| Compound | Symmetry | Theory | Hill shear modulus [GPa] | Young's modulus (Voigt–Reuss–Hill average) [GPa] | Single-crystal elastic constant C11 [GPa] | Single-crystal elastic constant C12 [GPa] | Single-crystal elastic constant C13 [GPa] |
|---|---|---|---|---|---|---|---|
| trigonal RaPbSO6 | P312 | GGA-PBEsol | 33.58 | 89.83 | 176.7 | 105.3 | 49.51 |